Task: estimate the r2SCAN with a full core hole result for an O atom (neighbours In at 2.11 Å (which has 5 O), In at 2.18 Å (6 O), In at 2.18 Å (6 O), In at 2.46 Å (6 O)) in amorphous mixed oxide of indium, gallium and zinc in the atomic proportions 2:1:2 (defect-free, quenched sample 2, 1 eV broadening, energy scale calibrated to ZnO's measured peak) (remark: such values missed their lab check; a learned potential made the glass).
Answer: O K-edge absorption threshold (taken at a cross-section of 0.25 Mb) 531.57 eV, intensity-weighted mean energy of the O K-edge absorption (528–548 eV) 538.02 eV, O K-edge XANES peak energy (peak 1 of 2) 533.5 eV and O K-edge absorption peak energy (2nd of 2 peaks) 537.5 eV

Q: What does harmonic transition-state theory on rev-vdW-DF2 give for the splitting of Al(CH3)3* into Al(CH3)2* and CH3* on the aluminum-terminated (001) face of theta-CuAl2 after preadsorption of 8.2 chlorine atoms per square nanometer (1.46 nm² cell) (remark: this method missed its lab check on clean surfaces' barriers; the surface itself rearranges; the layer rearranges into a higher form than its reference, and a lower one may exist; any barrier to entering the layer is left out; may be too fast, as any rise to the separated fragments isn't counted)?
A: The log10 γ (reaction probability per gas-phase collision with the surface, no blocking by the layer, 300 °C) is -5.9.

Task: estimate the r2SCAN+rVV10 result for Si2Cl6 adsorbed on a full inhibitor layer of aniline (bound by aniline → C6H6N* + ½ H2; 2.0 per nm²) on W (110), bare (1.48 nm² cell).
Answer: d_min(Cl_molecule–W_surface) 2.49 Å, d_min(Si_molecule–W_surface) 2.52 Å, elevation of the precursor's Si above the highest non-hydrogen atom of the undisturbed layer 0.0 Å and net Bader charge of the adsorbed molecule -1.36 e

Q: What does r2SCAN-D4//ωB97X-D3(BJ) give for the reaction ZrCl4(NH3)(g) + e⁻ → ZrCl4⁺(g) + NH3(g) + 2e⁻ (remark: not checked against measurements)?
A: The thermodynamic threshold energy at 0 K is 11.98 eV.

Q: What does ωB97M-V//ωB97X-D3(BJ) give for gaseous HfCp2Me2 (name: bis(cyclopentadienyl)dimethylhafnium) (remark: not checked against measurements; more diffuse functions might bind the anion more; the ion is at best metastable)?
A: The AEA is -0.14 eV and the negative-ion vertical detachment energy is 0.13 eV.

Task: estimate the transition-state theory on optB88-vdW//r2SCAN+rVV10 result for the reaction O-[C10H23Si]* + Ru(EtCp)2 → O-Ru(EtCp)* + [C10H23Si]EtCp (Ru(EtCp)2 = bis(ethylcyclopentadienyl)ruthenium) at a full inhibitor layer of (dimethylamino)dimethyl(octyl)silane (bound by SiMe2(nOct)(NMe2) + H* → SiC10H23* + C2H7N; 0.7 per nm²) on methyl-terminated amorphous SiO2 with residual OH (2.8 Si-CH3 and 1.4 OH per nm²), a model of SiOCH (1.45 nm² cell, gas at 10 Pa) (remark: not checked against measurements; a higher saddle may lie on the way; from a constrained structure, not a true saddle; one patch of a glass that a learned potential made; the slab may have a lower form; with estimated vibrations).
Answer: lg(k/s⁻¹) for the reaction starting from the adsorbed state, 250 °C -19.3

Task: estimate the HSE06 result for Hf on In's site next to Zn on Ga's site in InGaZnO4 [P2/m] (with its cations ordered, in its lowest form at each charge) (remark: not checked against measurements).
Answer: relaxation volume (charge state +1, electron reservoir at the VBM) 4.1 Å3 and Ω_rel for q = +1 with EF at the conduction-band minimum 7.8 Å3

Task: estimate the LC-ωPBE-D3(BJ)/SMD//B3LYP-D4 with no outer waters result for the aqueous equilibrium [SiF5(OH)]²⁻ + HF ⇌ [SiF6]²⁻ + H2O (remark: not checked against measurements, and ωB97M-V/SMD's mean absolute error on binding constants is 8.1 log units).
Answer: log10 equilibrium constant (25 °C) 11.2

Q: What does LC-ωPBE-D3(BJ)/SMD//B3LYP-D4 give for Si-N bond breaking by F⁻(aq) in SiCN modeled as a Si(OH)3-N(CH3)2 cluster (3 further explicit waters, etchant at 1 mol/L, associative path) (remark: this method missed its lab check; the change with temperature is unreliable; ωB97M-V's Si-N barriers are far below those from measured etch rates)?
A: The log10 of the Eyring rate constant per bond (s⁻¹) at 80 °C and 1 M etchant is 2.8.

Task: estimate the PBEsol ΔSCF on r2SCAN+rVV10 geometries result for a surface O atom (bonded to 5 Al; 2.2 Å below the adsorbate-free surface's top heavy atom; one of 2 alike) beside reacted SiH2 (split into Si (on O) and 2 × H (on Al)) on bare α-Al2O3(0001) (coverage 0.73 per nm²) (remark: its lab check passed, but had no case like this; other products may be lower).
Answer: oxygen 1s ionisation energy referred to the adsorbate-free surface's vacuum level after calibration against a single measured line 535.83 eV and O 1s core-level shift with respect to the substrate line 0.37 eV

Q: What does r2SCAN-D4//ωB97X-D3(BJ) give for gaseous MoCpMe2⁻ (triplet, anion of: (cyclopentadienyl)dimethylmolybdenum) (remark: the singlet is spin-contaminated, so the true gap may differ much; a ground state's spin is unsure)?
A: The electronic energy of the singlet state with respect to the triplet state is 0.18 eV.

Q: What does HSE06 give for amorphous gallium zinc oxide (Ga:Zn = 1:1 in atomic ratio) with interstitial hydrogen (162-atom sample no. 2, Fermi level at the conduction band minimum, against ½H2) (remark: a learned potential made the glass; not checked against measurements; includes a lasting rearrangement of the glass)?
A: The most-stable-site formation energy (charge -1, OH plus two adjacent trapped electrons) is -0.30 eV.

Q: What does rev-vdW-DF2//r2SCAN+rVV10 give for the reaction MoCl5 → MoCl4* + Cl* at a full inhibitor layer of butanethiol (bound by BuSH + OH* → C4H9S* + H2O; 3.1 per nm²) on a-Ta2O5 (4.7 OH/nm²) (1.27 nm² cell) (remark: not checked against measurements; one patch of a glass that a learned potential made; other bonds change too; the slab has a lower form)?
A: The reaction energy from the separated reactants to the adsorbed products is -0.33 eV.

Task: estimate the LDA on r2SCAN+rVV10 geometries result for a shorted capacitor of wurtzite Al0.67Sc0.33N (0001) on Ti-ended TiN(111) and under Al(111) (8 cation planes thick, ordered alloy with zigzag chains of the rarer cation, rock-salt TiN and fcc Al strained to fit the film, abrupt single-domain model, polarized away from the top interface) (remark: not checked against measurements; the bottom electrode is strained by up to 5.6%; an electrode reconstructed).
Answer: out-of-plane internal field E_int in the film (positive if parallel to the polarization) 3.6 MV/cm

Task: estimate the ωB97X-D3(BJ) result for the gas-phase insertion RhCl(PF3)2 + SiH2 → Rh(SiH2Cl)(PF3)2.
Answer: entropy of the singlet transition state relative to the separated reactants at 298 K and 1 bar -173.7 J/(mol K) and ZPE contribution to ΔH‡ relative to the separated reactants on the singlet surface 12.3 kJ/mol

Q: What does HSE06 on r2SCAN+rVV10 geometries give for antipolar orthorhombic (Pbca) ZrO2 with Sn on 3.12% of the cation sites (stress-free, one quasi-random Zr31SnO64 cell) (remark: not checked against measurements)?
A: The relative energy (polar Pca2_1 phase = 0) is -5.9 meV per formula unit.

Task: estimate the scalar-relativistic r2SCAN result for an isolated pair of neutral Sr and Tc atoms (lowest electronic state found, the interaction energy over the bare nuclei's repulsion) (remark: not checked against measurements).
Answer: screening function at r = 0.3 Å 0.127, screening function at r = 0.35 Å 0.0997, screening function at r = 0.4 Å 0.0809, screening function at r = 0.45 Å 0.0647, screening function at r = 0.5 Å 0.0513 and screening function at r = 0.6 Å 0.0341

Q: What does transition-state theory on r2SCAN+rVV10 give for the etch step SOCl2(g) → Cl (on 3 Mo) + SOCl (near the surface, with no covalent bond to it) (SOCl2 breaking its S-Cl bond) on monolayer MoS2, with one top S in 16 missing (1.40 nm² cell) (remark: not checked against measurements; the path was followed in a higher electronic state)?
A: The log base 10 of the number of barrier crossings per second per open site from the gas at 25 °C and 1 Torr is 3.1, the log base 10 of the number of barrier crossings per second per open site from the gas at 250 °C and 1 Torr is 2.2, the log base 10 of the number of barrier crossings per second per open site from the gas at 600 °C and 1 Torr is 2.0, the log base 10 of the per-second reaction rate constant of the adsorbed species at 25 °C is 8.4, the log base 10 of the per-second reaction rate constant of the adsorbed species at 250 °C is 10.0 and the log base 10 of the per-second reaction rate constant of the adsorbed species at 600 °C is 10.9.

Task: estimate the PBEsol on r2SCAN+rVV10 geometries result for a shorted capacitor of wurtzite Al0.67Sc0.33N (0001) between Ta-ended TaN(111) electrodes (8 cation planes thick, ordered alloy with zigzag chains of the rarer cation, rock-salt TaN strained to fit the film, abrupt single-domain model) (remark: not checked against measurements; the electrode is strained by up to 5.4%; a band edge is near the Fermi level in r2SCAN+rVV10, so carriers may spill into the film).
Answer: out-of-plane internal field E_int in the film (positive if parallel to the polarization) -3.8 MV/cm

Q: What does transition-state theory on optB88-vdW//r2SCAN+rVV10 give for (cyclopentadienyl)tris(dimethylamido)hafnium adsorbed on a full inhibitor layer of HCOOH (bound by HCOOH → CHO2* + ½ H2; 7.6 per nm²) on Ru (0001), bare (1.57 nm² cell) (remark: not checked against measurements; with estimated vibrations)?
A: The Arrhenius Ea for molecular desorption at 250 °C is 1.11 eV, the common logarithm of k_des in s⁻¹ for the molecularly adsorbed species leaving intact at 150 °C is 5.9, the common logarithm of k_des in s⁻¹ for the molecularly adsorbed species leaving intact at 250 °C is 8.4 and the common logarithm of k_des in s⁻¹ for the molecularly adsorbed species leaving intact at 350 °C is 10.1.

Task: estimate the a collision-limit estimate on ωB97M(2)//PBE0-D3(BJ) result for the gas-phase reaction Ta(CF3)Cl4 → TaCl4 + CF3 (remark: not checked against measurements).
Answer: log10 of the upper limit to the high-pressure-limit rate constant (s⁻¹) at 200 °C -3.8, log10 of the upper limit to the high-pressure-limit rate constant (s⁻¹) at 300 °C 0.2 and log10 of the upper limit to the high-pressure-limit rate constant (s⁻¹) at 400 °C 2.9

Q: What does r2SCAN+rVV10 give for tetragonal (P42/nmc) Hf0.5Zr0.5O2 with Sn on 12.5% of the cation sites (stress-free, one quasi-random Hf14Zr14Sn4O64 cell)?
A: The effective number of nearest neighbors of Sn is 5.7, the average first-shell bond length of Sn is 2.065 Å, the effective number of nearest neighbors of Hf is 6.4, the average first-shell bond length of Hf is 2.128 Å, the effective number of nearest neighbors of Zr is 6.3 and the average first-shell bond length of Zr is 2.139 Å.

Q: What does ωB97X-D3(BJ) give for the gas-phase ligand exchange Ni(CH2CHCH2)Cp + Al(CH3)2Cl → NiCpCl + Al(CH2CHCH2)(CH3)2?
A: The Ni–C bond distance (reacting bond, first reactant) is 1.94 Å, the MBO of the reacting Ni–C bond in reactant 1 is 1.96, the Hirshfeld charge of Ni in the first reactant is 0.10 e, the R_Al–Cl (reacting bond in reactant 2) is 2.11 Å, the second-reactant Mayer bond order for the Al–Cl bond that undergoes reaction is 1.14 and the Al Hirshfeld charge (reactant 2) is 0.58 e.

Q: What does r2SCAN with half a core hole give for an O atom (neighbours Zn at 1.90 Å (which has 3 O), Zn at 1.98 Å (4 O), Zn at 2.00 Å (4 O), In at 2.24 Å (6 O); 2.55 Å from the defect) at an O vacancy (charge +2; the missing O was bonded to 2 In and 2 Zn; nearest metals Zn at 2.1 Å, In at 2.1 Å, In at 2.5 Å, Zn at 2.7 Å and Zn at 3.3 Å) in amorphous In-Ga-Zn oxide (In:Ga:Zn = 1:1:2) (remark: such values missed their lab check; a learned potential made the glass)?
A: The chemical shift of the O K absorption edge onset vs. the same atom with the defect absent is -0.24 eV and the centre-of-gravity shift of the O K-edge absorption spectrum with respect to the same atom in the defect-free cell is -0.10 eV.